crystal	system	method	remark	result
Sn at the Cu(111)/h-BN interface (coherent, 2 BN layers)	optimal segregation site, A = 0.66 nm² per solute, coincidence lattice of 1:1 surface meshes, azimuthal rotation 0°, BN strained by 0.7% and 0.7%	r2SCAN+rVV10	an idealized interface, with no sites tried inside the BN	distance from the Sn solute to the nearest Cu atom 2.59 Å; distance from the Sn solute to the nearest N atom 3.01 Å; distance from the Sn solute to the nearest B atom 3.31 Å; QTAIM charge of the Sn solute 0.27 e; Hirshfeld magnetic moment of the Sn solute 0.00 μB; Voronoi atomic volume of segregated Sn 15.7 Å^3
Sn at the coincidence heterointerface formed by Ta-terminated trigonal Ta2N(0001) and Cu(111)	optimal segregation site, A = 0.72 nm² per solute, coincidence lattice of 13:9 surface meshes, azimuthal rotation 13.9°, Ta2N strained by -1.2% and -1.2%	r2SCAN	an idealized interface, with no sites tried inside the Ta2N	distance from the Sn solute to the nearest Cu atom 2.61 Å; QTAIM charge of the Sn solute 0.32 e; Voronoi atomic volume of segregated Sn 13.0 Å^3